Calculated properties

Calculations on the Zn_Al–Hf_Al complex in corundum (alumina) (charge -1, spin 1/2, about C1 symmetry, nucleus: Al with 6 O at 1.85 to 2.00 Å, 3.52 Å from the atom with the most spin) with DFT-HSE06 (remark: the isotropic part lacks core polarization) yield an isotropic ²⁷Al hyperfine coupling a of 25.1 MHz and an axial ²⁷Al hyperfine coupling b (A∥ = a + 2b) of 1.37 MHz.

With DFT-HSE06, we obtain for the point defect Cd_Al in wurtzite aluminum nitride (charge +1, spin 1, about C1 symmetry, nucleus: Al with 4 N at 1.87 to 1.89 Å, 1.89 Å from the atom with the most spin, the lower in isotropic coupling's size of 2 such) (remark: the isotropic part lacks core polarization) an isotropic ²⁷Al hyperfine coupling a of -11.0 MHz and an axial ²⁷Al hyperfine coupling b (A∥ = a + 2b) of 0.29 MHz.